Calculated properties

Q: What does HSE06-D3(BJ) on r²SCAN+rVV10 geometries give for PtSSe stacked AbC AcB on a SnS2 layer, its S side down and Se side up (S-Pt-Se) (stacking order: bottom → top, anions: uppercase, in-plane lattices: strained to match) (remark: not checked against measurements)?
A: The electrostatic potential difference (vacuum above minus vacuum below) is 743.2 mV.

Task: estimate the PBEsol ΔSCF on r²SCAN geometries result for a Ti atom (bonded to 1 H at 1.77 Å and 6 N at 2.11 to 2.17 Å; bonded to the added H; 2.1 Å into the electrode from the electrode's outer plane) at interstitial H (3.2 Å into the electrode from the electrode's outer plane) in a stack of amorphous HfO2 sandwiched between TiN(001) electrodes (remark: atoms' shifts narrowly missed their lab check; one small model of the interface; the stack has a lower, rebuilt form).
Answer: Ti 2p3/2 core-electron binding energy (CEBE) from the Fermi level, with one-line calibration to experiment 455.42 eV, Ti 2p XPS peak shift on the binding-energy scale, measured from the mean position inside the defect-free electrode -0.19 eV, initial-state contribution to the Ti 2p core-level shift relative to the mean line position inside the electrode without the defect -0.17 eV and Ti 2p CLS, final-state part (ref. electrode interior mean, no defect) -0.02 eV

Task: estimate the ωB97M-V//ωB97X-D3(BJ) result for gaseous Pd(MeCp)(allyl)⁺ (cation of: (allyl)(methylcyclopentadienyl)palladium).
Answer: spin multiplicity of the lowest electronic state 2

Task: estimate the DFT-r2SCAN result for a regular Si-Si bond with added 2 H near the interface of SiO2 on relaxed Si0.25Ge0.75(001) (0.7 Å into the Si0.25Ge0.75 from interface 2) (remark: one site in one model; not checked against measurements).
Answer: total binding energy with respect to 2 isolated H atoms (positive = stable), with the charge state held at 0 4.79 eV, energy to remove 2 H atoms to the free-atom limit, Fermi level at the top of the Si0.25Ge0.75 valence band 4.79 eV, E_bind (positive = bound) referenced to 2 H atoms in vacuum, E_F = (E_VBM + E_CBM)/2 of Si0.25Ge0.75 4.79 eV and binding energy relative to 2 free H atoms (positive if bound), Fermi level at the CBM of Si0.25Ge0.75 4.79 eV

Q: What does HSE06 on r²SCAN geometries give for a Ga atom (bonded to 4 O; 3.66 Å from the defect) at an O vacancy (charge +2; the missing O was bonded to 3 Ga; nearest metals Ga at 1.6 Å, Ga at 2.4 Å, Ga at 3.1 Å, In at 3.3 Å and Ga at 3.6 Å) in a-InGaO (In:Ga = 1:5) (remark: such values missed their lab check; a learned potential made the glass; includes a lasting rearrangement of the glass; the sign means little, as η is near 1)?
A: The ⁷¹Ga QCC (C_Q) is -14.4 MHz.

Q: What does DFT-HSE06 give for a pair made of an oxygen substitutional on carbon and a titanium substitutional on silicon in 4H-silicon carbide in #186 (4H polytype, charge -1, spin 1/2, on the hexagonal site of C and the quasi-cubic site of Si, about Cs symmetry, nucleus: Si with 4 C at 1.84 to 1.91 Å, 3.34 Å from the atom with the most spin, mean of 2 alike)?
A: The Voronoi spin population of the atom is 0.006 electrons, the N_s↑ − N_s↓ in the atom's PAW sphere is 0.002 electrons, the p contribution to the site's PAW-sphere spin magnetisation is 0.001 electrons and the d-projected spin magnetization within the atom's PAW sphere is 0.001 electrons.

Task: estimate the rev-vdW-DF2 result for an isolated Pt adatom on a 1T-PtSe2 monolayer (remark: the same calculation in r2SCAN+rVV10 missed its lab check on barriers).
Answer: E_a for hopping along the fast-diffusion direction 0.086 eV

Task: estimate the G0W0@ωB97X-D3(BJ)//ωB97X-D3(BJ) result for gaseous Zr(OMe)4(NCMe) (name: (acetonitrile)tetramethoxozirconium) (remark: not checked against measurements).
Answer: BE of occupied level 1 (levels counted from the highest, degeneracies grouped) 9.3 eV, BE of occupied level 2 (levels counted from the highest, degeneracies grouped) 9.5 eV, BE of occupied level 3 (levels counted from the highest, degeneracies grouped) 10.0 eV, BE of occupied level 4 (levels counted from the highest, degeneracies grouped) 10.5 eV, BE of occupied level 5 (levels counted from the highest, degeneracies grouped) 13.3 eV and BE of occupied level 6 (levels counted from the highest, degeneracies grouped) 14.0 eV

Q: What does harmonic transition-state theory on r²SCAN+rVV10//rev-vdW-DF2 give for [CH3][N]1[Si]2[N]([CH3])[C]12[CH3]* → cyclo[C(CH3)(NCH3)N(CH3)Si]* on nickel (111) (remark: the same calculation in rev-vdW-DF2 missed its lab check on barriers; further bonds break past the saddle)?
A: The log10 of the rate constant of the forward reaction in s⁻¹ at 200 °C is 3.8, the log10 of the rate constant of the forward reaction in s⁻¹ at 300 °C is 4.9 and the log10 of the rate constant of the forward reaction in s⁻¹ at 400 °C is 5.8.

Task: estimate the HSE06 on r²SCAN+rVV10 geometries result for Na/In co-substituted wurtzite ZnO with cation-site fractions of 25% Na and 25% In (zero pressure, single Zn24Na12In12O48 SQS realization, uniform (no nucleation or domain walls) switching through the layered hexagonal structure) (remark: not checked against measurements; the band's highest image may be no saddle).
Answer: ferroelectric switching energy barrier 29.9 meV per formula unit

Task: estimate the DD-r²SCAN result for a pair made of a lithium substitutional on gallium and a fluorine interstitial in hexagonal gallium nitride (net magnetization 1 μB (q = 0), 0 μB (q = -1)) (remark: the same atoms are lower as another defect; such values missed their lab check).
Answer: vertical photoluminescence energy for electron capture at charge 0 1.56 eV, vertical absorption energy for exciting an electron from the defect at charge -1 to the conduction band 3.09 eV, vertical emission energy for recombination of a valence band hole with the defect in charge state -1 0.60 eV and vertical optical transition energy for hole ionization at q = 0 2.13 eV

Task: estimate the r²SCAN+rVV10 result for a free-standing 4-cation-layer (10-10) slab of hexagonal P-3m1 La2O3 (Miller indices referred to a 3.9 × 3.9 × 6.1 Å cell, 2×1 surface cell, 5 H2O adsorbed per 48 Å² cell on each surface) (remark: this method missed its lab check; the bare film is only metastable).
Answer: binding energy per adsorbed H2O relative to the pristine film (negative for favorable binding) -1.663 eV

Q: What does DFT-r2SCAN give for an O atom (bonded to 1 In and 3 Zn; 3.75 Å from the defect) at interstitial H (charge -1; as a hydroxyl; nearest metals Zn at 2.5 Å, In at 2.8 Å, Zn at 2.9 Å, Zn at 3.1 Å and In at 3.1 Å) in a-InZnO (In:Zn = 1:2) (remark: not checked against measurements; a learned potential made the glass; it may ionize in a larger cell; metals trap two of the electrons, and in HSE06 such forms are almost never as stable as charge +1; without the cell's charged background, about 0.2 eV higher per unit of positive charge; with the core hole its sign may differ)?
A: The O 1s binding energy shift in the initial-state approximation, relative to the O mean in the pristine film is 0.21 eV and the initial-state chemical shift of the O 1s XPS binding energy from the same atom's defect-free value is 0.04 eV.

Task: estimate the TASK result for a Si vacancy near the interface of Si2N2O on Si(001) (9.0 Å into the Si from interface 2, at a site bonded to 4 Si) (remark: one site in one model; the defect moves or rebonds away from this site; the same calculation in HSE06 missed its lab check).
Answer: ε(-1/-2) − E_VBM, Si 0.78 eV

Q: What does DFT-r2SCAN give for an O atom (bonded to 4 In at 2.10 to 2.25 Å) in a-InGaO (In:Ga = 2:1) (defect-free quenched configuration #6) (remark: such values missed their lab check; a learned potential made the glass)?
A: The ¹⁷O QCC (C_Q) is 1.89 MHz and the quadrupolar asymmetry parameter η_Q is 0.56.

Task: estimate the PBE0-D3(BJ)/SMD//B3LYP-D4 result for silicon–carbon bond scission by the OH⁻ ion in water for SiC or SiCO modeled as the cluster SiF3-CH2CH2SiH3 (3 additional explicit H₂O, etchant at 1 mol L⁻¹, associative reaction path) (remark: this method missed its lab check; no saddle was found, so a constrained structure stands in for it).
Answer: Gibbs free energy of the first transition state (Si-O bond formation and H transfer) relative to the separated reactants at 25 °C 38.1 kJ mol⁻¹